TASK gives near-interfacial V_O in an amorphous HfO<sub>2</sub>/In<sub>3</sub>GaZn<sub>2</sub>O<sub>8</sub> bilayer, both layers amorphous (5.0 Å deep in the a-In<sub>3</sub>GaZn<sub>2</sub>O<sub>8</sub> layer measured from interface 1, bonded to 3 Ga and 1 Zn) (remark: one site in one model; shallow levels aren't counted; the defect moves or rebonds away from this site; a lower structure may be missing) a Fermi-level-independent charge state in the band gap of amorphous In<sub>3</sub>GaZn<sub>2</sub>O<sub>8</sub> of 2 e.